DFT results

| formula | theory | remark | result |
|---|---|---|---|
| film of cubic CdTe(110) on rhombohedral Ba3As2O8(01-12) | r2SCAN+rVV10 | - | W_sep 0.436 J/m2; closest atomic contact across the interface 2.23 Å; interfacial dipole energy 1.07 eV |
| P212121 KAs(010) on R-3m NaLuS2(0001), fit 2 | r2SCAN+rVV10 | - | W_sep 0.574 J/m2; closest atomic contact across the interface 2.81 Å; interfacial dipole energy 1.31 eV |
| film of bcc Li(100) on cubic BaMoO3(100), coincidence cell 3 | r2SCAN+rVV10 | - | W_sep 1.99 J/m2; closest atomic contact across the interface 1.89 Å; contact potential difference Φ(film) − Φ(substrate) -0.334 eV |
| Fm-3m Rh(111) on R3m MoS2(0001) | r2SCAN+rVV10 | this method failed a lab check: work of separation | W_sep 1.61 J/m2 |
| film of fcc Pt(111) on cubic HfB12(111), coincidence cell 2 | r2SCAN+rVV10 | - | W_sep 5.04 J/m2; closest atomic contact across the interface 2.02 Å; contact potential difference Φ(film) − Φ(substrate) 0.370 eV |
| film of B2 ErMg(100) on wurtz-stannite Cu2HgSiS4(010) | r2SCAN+rVV10 | this method failed a lab check: work of separation | W_sep 3.65 J/m2 |
| film of cubic PbTiO3(110) on cubic BP(110) | r2SCAN+rVV10 | - | W_sep 1.74 J/m2; closest atomic contact across the interface 1.42 Å; interfacial dipole energy -1.75 eV |
| film of rhombohedral Ni3S2(10-11) on fcc Cu(100) | r2SCAN+rVV10 | - | W_sep 2.08 J/m2; closest atomic contact across the interface 2.28 Å; contact potential difference Φ(film) − Φ(substrate) 0.0983 eV |
| I4/m Nb21S8(110) on P63/mmc Ru(10-10) | r2SCAN+rVV10 | - | W_sep 5.05 J/m2; closest atomic contact across the interface 2.35 Å; contact potential difference Φ(film) − Φ(substrate) -1.33 eV |
| Fm-3m LaS(100) on Fm-3m Cu(100) | r2SCAN+rVV10 | - | W_sep 1.73 J/m2; closest atomic contact across the interface 2.74 Å; contact potential difference Φ(film) − Φ(substrate) -2.59 eV |
| film of orthorhombic MgSiN2(010) on rhombohedral Sb2Te2Se(0001) | r2SCAN+rVV10 | - | W_sep 0.392 J/m2; closest atomic contact across the interface 2.99 Å; interfacial dipole energy 0.125 eV |
| film of trigonal TiSe2(0001) on cubic ZrRu(111) | r2SCAN+rVV10 | - | W_sep 2.30 J/m2; closest atomic contact across the interface 2.43 Å; contact potential difference Φ(film) − Φ(substrate) 1.35 eV |